gaseous AuF2, name: gold difluoride / ωB97M-V//ωB97X-D3(BJ) / Au 5d share of the extra electron's orbital in the relaxed anion 48 % / Au 6s share of the extra electron's orbital in the relaxed anion 40 % / F 2p share of the extra electron's orbital in the relaxed anion 10 % / root-mean-square radius of the extra electron's orbital in the relaxed anion 1.4 Å